{"formula": "BaRhBiO6", "sg": "P312", "xc": "SevenNet-l3i5 (machine-learned potential)", "formation energy [eV atom⁻¹]": -1.26}
{"formula": "MgYAl(10-10) slab", "sg": "P-62m", "case": "6.3-Å-thick slab", "xc": "PBEsol", "calculated energy gap [eV]": 0.00}
{"formula": "K2NaTa3O9", "sg": "P-3m1", "xc": "HSE06", "calculated largest energy gap near the Fermi level [eV]": 3.619, "calculated highest occupied to lowest unoccupied eigenvalue gap [eV]": 3.619}
{"formula": "Cu2SiTe4", "sg": "I-42m", "case": "iodine-for-tellurium substitution, 5% I doping", "xc": "r2SCAN+D3(BJ)+SOC", "density of states within about 0.4 eV of the Fermi energy [states/eV per atom]": 0.559}
{"formula": "AgSn4(101) slab", "sg": "P4/nbm", "case": "4.4-Å-thick slab", "xc": "PET-MAD-S 1.6 (machine-learned potential)", "E_surf [J m-2]": 0.36}
{"formula": "HfCoSi", "sg": "Pnma", "case": "Al substituting for Co, 25% Al", "xc": "HISS", "density of states within about 0.4 eV of the Fermi energy [states/eV per atom]": 0.269}
{"formula": "skippenite (Bi2Se2Te)", "case": "bromine-for-tellurium substitution, substitution level 1/7", "xc": "HSE06+D3(BJ)", "calculated highest occupied to lowest unoccupied eigenvalue gap [eV]": 0.000}
{"formula": "Fe3Pt2(101) slab", "sg": "I4/mmm", "case": "7.9-Å-thick slab", "xc": "TM", "density of states within about 0.2 eV of the Fermi energy [states/eV per atom]": 0.846, "spin polarization around the Fermi energy [%]": -58.86, "max. atomic spin moment ms [μ_B]": 3.151}
{"formula": "InSbTe3", "sg": "Pnma", "case": "sheet, 3 layers", "xc": "r2SCAN+D3(BJ)", "CBM depth below vacuum [eV]": 4.41}
{"formula": "MnIr3", "sg": "P63/mmc", "xc": "PBEsol", "remark": "not the ground state", "elastic constant C13 [GPa]": 190.5, "elastic constant C33 [GPa]": 590.6, "elastic constant C44 [GPa]": 123.5, "max. atomic spin moment ms [μ_B]": 1.922, "ν_VRH": 0.279, "vL (polycrystal) [km s⁻¹]": 5.240}
{"formula": "VRh3Ga2(110) slab", "sg": "P4/mmm", "case": "4.0-Å-thick slab", "xc": "r2SCAN", "E_surf [J m-2]": 1.98}
{"formula": "AgCoF4", "sg": "Cmmm", "xc": "r2SCAN", "remark": "not the ground state", "max. atomic spin moment ms [μ_B]": 3.082}
{"formula": "Cd6SSe5", "sg": "P31m", "case": "(10-10) surface, 12.8 Å film", "xc": "HSE12s", "calculated energy gap [eV]": 2.29}
{"formula": "Sn3GeRuP4", "sg": "P1", "xc": "PET-OMat-S (machine-learned potential)", "incompressibility [GPa]": 81}
{"formula": "ordered Rb0.5Na2.5As", "sg": "Immm", "case": "neutral rubidium monovacancy, supercell size: 32 atoms, reference: pure elements", "xc": "r2SCAN", "E_form [eV]": 2.02}
{"formula": "Sc4RuAg3", "sg": "P4/mmm", "xc": "PET-MAD-S 1.6 (machine-learned potential)", "formation energy [eV atom⁻¹]": -0.40}